First-principles data

compound	space group	functional	result
Sr₆Bi₃As	P2₁/c	r²SCAN+rVV10	hole eff. mass (7° from c) 0.82 mₑ; m_h* along b 2.4 mₑ; hole effective mass at 7 degrees from the direction perpendicular to the bc plane 4.0 mₑ
BaYAgSe₃	P2₁/m	r²SCAN+rVV10	m_h* along b 0.37 mₑ; hole effective mass at 11 degrees from the direction perpendicular to the bc plane 1.9 mₑ; hole eff. mass (11° from c) 5.5 mₑ